Simulation summary

Task: estimate the PBE+D3(BJ) result for VInTe3 (P3m1) (+2% equibiaxial strain in (0001), other strain components zero).
Answer: average nearest-neighbor distance ⟨dNN⟩ 2.783 Å, d_min(Te–first shell) 2.769 Å and distance from tellurium to the furthest atom in its first coordination sphere 2.816 Å

Task: estimate the DFT (PBEsol) result for NiPt2Fe (Cmmm) (+2% equibiaxial strain in (001), other strain components zero).
Answer: average nearest-neighbor distance ⟨dNN⟩ 2.658 Å, d_min(Fe–first shell) 2.658 Å and distance from iron to the furthest atom in its first coordination sphere 2.755 Å